CrCs2F6 in #225, (110) surface, 6.3 Å film by N12-SX -> net spin moment 0.22 μ_B/atom
tantalum disilicide (TaSi2) in #153, substitutional ruthenium impurity at the silicon site, 1 in 18 by r2SCAN -> energy of substitution 1.60 eV
Ni2PdSc3 in #123 by PBEsol -> elastic tensor component C33 169.4 GPa, elastic tensor component C44 50.87 GPa, νH 0.338, isotropic aggregate VP 5.379 km/s, vt (polycrystal) 2.663 km/s, θD from elastic constants 353.4 K
ZnZrSc2 in #123, neutral antisite zirconium on the zinc sublattice, 32-atom cell by PBEsol -> density of states within about 0.4 eV of the Fermi energy 1.199 states/eV per atom
L10 IrNb by OFR2 -> density of states within about 0.4 eV of the Fermi energy 0.831 states/eV per atom
CoIrHfSc in #216, (110) surface, 6.7 Å film by PBEsol -> work function 4.15 eV
Au7Pd2 in #162, substitutional indium impurity at the gold site (next to 6 Au and 6 Pd), 1 in 21 by LDA (VWN) (remark: doubtful) -> density of states within about 0.4 eV of the Fermi energy 0.354 states/eV per atom
MnPt2Zn8 in Immm, (010) surface, 3.5 Å film by PBEsol (remark: not the ground state) -> work function 4.27 eV
HgAgSBr in #51, substitutional tellurium impurity at the sulfur site, 1 in 8 by HISS+SOC -> calculated largest spacing between adjacent energy levels near the Fermi level 2.724 eV, calculated energy gap between occupied and unoccupied states 2.724 eV
CoRh2Fe in #119, neutral vacant cobalt site, 32-atom cell by optPBE-vdW -> density of states within about 0.4 eV of the Fermi energy 1.429 states/eV per atom, DOS spin polarization near EF 0.36 %, highest spin magnetic moment among all atomic sites 2.502 μB
Al2In2AsSb3 in #156, (11-20) surface, 6.6 Å film by HSE06 -> calculated VBM–CBM gap 1.21 eV
Hf2MnIn2S6 in #12 by r2SCAN -> net spin moment 0.45 μ_B/atom
Bi2Sb2STe5 in #10, free-standing 2D crystal, 1 layer by sX-LDA -> ionization potential 5.58 eV
Fe2LuSi2 in #139, (100) surface, 3.9 Å film by PBEsol -> mean NN distance 2.378 Å, z_max − z_min of the slab's atomic positions 2.656 Å, shortest interatomic distance 2.310 Å
Cu13Ti2Sc11O26 in #1, far pair by PBEsol (remark: doubtful: the cells may differ in a second way, such as a distortion that only some of them made, so their differences needn't come from the stated change) -> pair interaction energy E_int (negative values indicate attraction) -0.021 eV
Ag3PdLa4 in #123, substitutional gold impurity at the silver site (14-fold site), 1 in 12 by HSE06 (remark: doubtful: it includes the strain energy of another functional's geometry) -> energy of substitution -1.08 eV
ruthenium diboride (RuB2), film, in (110) orientation,, about 7 Å thick by PBEsol -> work function 5.41 eV
Sn2CaK2S4 in #12 by SevenNet-l3i5 (machine-learned potential) -> B0 18 GPa
Pt4Fe in #87, (100) surface, 9.2 Å film by HSE06 -> calculated VBM–CBM gap 0.00 eV
Cu3La2Ge in #69, neutral vacant copper site (site 2 of 2), 36-atom cell by r2SCAN -> average outward displacement of the defect's nearest neighbors 0.082 Å, maximum displacement of a host atom from its unrelaxed position 0.144 Å
HgCdSSe in #156, (11-20) surface, 6.4 Å film by LDA -> surface energy 0.44 J/m²
MnTiSb in #129, (100) surface, 6.1 Å film by r2SCAN (remark: doubtful) -> net spin moment 0.35 μ_B/atom
ZrBr2I2 in #2, substitutional vanadium impurity at the zirconium site, 1 in 6 by r²SCAN+D3(BJ) -> total spin magnetic moment of the cell 1 μB, highest spin magnetic moment among all atomic sites 1.172 μB
AuNiTe4 in #10, substitutional aluminum impurity at the gold site, 1 in 4 by HSE06 -> density of states within about 0.4 eV of the Fermi energy 0.408 states/eV per atom